Compound  Space group  Case  Method  Remark  Result
cubic ordered Hf0.5Ti0.5Ru  Fm-3m, #225  under biaxial strain of +1.2% in the (001) plane  DFT (r2SCAN)  -  computed band gap 0.00 eV
CoMgSb  F-43m  -  DFT (LDA)  -  mean density of states in a window of roughly ±0.2 eV centred on EF 0.842 states/eV per atom; mean magnitude of the group velocity on the Fermi surface 4.685 10⁵ m/s
tetragonal WRu2In  P4/mmm, #123  -  r2SCAN+D3(BJ)-ATM+SOC  -  computed band gap 0.00 eV
monoclinic InAuI2  C2/m, #12  +1% axial strain along [100] at fixed cross-section  TPSS  -  computed band gap 0.59 eV
monoclinic Zn2CdHgS3Se  Pm, #6  (001) biaxial strain, ε∥ = +2.4%, ε⊥ = 0  PET-OMAD-S (machine-learned potential)  without LO-TO splitting  highest optical phonon frequency at Γ 289 cm⁻¹
triclinic RbLi2InBr5Cl  P1, #1  at 2 GPa  hybrid DFT (HSE06)  -  computed lowest direct band-gap energy E_dir 4.301 eV
orthorhombic ScIrGa2  Cmcm, #63  at 3 GPa  DFT (r2SCAN)  -  unit-cell edge length a 4.189 Å; b lattice parameter 9.586 Å; c-axis length 6.511 Å; mass per unit volume 9.569 g/cc; mean NN distance 2.578 Å; minimum first-shell distance around Ir 2.524 Å
monoclinic Cu5Ge  C2/m, #12  -  LDA (VWN)  -  mean density of states in a window of roughly ±0.2 eV centred on EF 0.310 states/eV per atom
tetragonal Ti2MoSn  P4/mmm, #123  -  optB86b-vdW  -  mean density of states in a window of roughly ±0.2 eV centred on EF 0.622 states/eV per atom; mean magnitude of the group velocity on the Fermi surface 3.081 10⁵ m/s
tetragonal Cu2TlGaSe4  I-4, #82  -  DFT (r2SCAN)  -  heat of formation -0.43 eV/atom
V8Au  I4/mmm  -  hybrid DFT (HSE06)  -  V/N 13.5 A^3/atom
hexagonal W3Te4  P6_3/m, #176  -  vdW-DF-cx  -  V/N 23.5 A^3/atom
monoclinic Si3O4  P2_1/c, #14  -  rVV10  -  mass per unit volume 3.424 g/cc; mean NN distance 1.780 Å; unit-cell edge length a 6.632 Å; b lattice parameter 4.214 Å; c-axis length 5.145 Å; lattice angle β of the conventional cell 90.78 degrees
monoclinic CsHS  P2_1/m, #11  -  DFT (PBEsol)  -  lowest zone-center optical phonon frequency (negative if imaginary) 14.39 cm⁻¹; average electronic part of the relative permittivity 2.985; n_avg (long-wavelength limit, mean over directions) 1.728
rhombohedral Sr2AuO2Br  R-3m, #166  -  MACE-MPA-0 (machine-learned potential)  -  V/N 23.7 A^3/atom
CdZnIn4O8  R3m  -  MACE-MPA-0 (machine-learned potential)  -  Hill shear modulus 43.10 GPa; Young's modulus (Voigt–Reuss–Hill average) 116.5 GPa; C11 211.4 GPa; C12 105.0 GPa; C13 88.95 GPa; C33 194.1 GPa